Simulation summary

DFT-HSE06 run on diamond cubic Si in Fd-3m, Au on Si's site next to Sb on Si's site, charge 0, spin 1, about C3v symmetry, nucleus: Si with 4 Si at 2.36 Å, 7.69 Å from the atom with the most spin, mean of 6 alike (remark: the ground state is unsure; the isotropic part lacks core polarization) finished: principal ²⁹Si hyperfine value (smallest in size) = -2.71 MHz, principal ²⁹Si hyperfine value (middle in size) = -2.84 MHz, principal ²⁹Si hyperfine value (largest in size) = -5.68 MHz
DFT-HSE06 run on 3C-SiC in F-43m, Pt on Si's site, 3C polytype, charge -1, spin 3/2, about Td symmetry, nucleus: Si with 4 C at 1.85 to 1.90 Å, 3.1 Å from the atom with the most spin, mean of 12 alike (remark: the isotropic part lacks core polarization) finished: principal ²⁹Si hyperfine value (smallest in size) = 0.05 MHz, principal ²⁹Si hyperfine value (middle in size) = 0.11 MHz, principal ²⁹Si hyperfine value (largest in size) = -0.55 MHz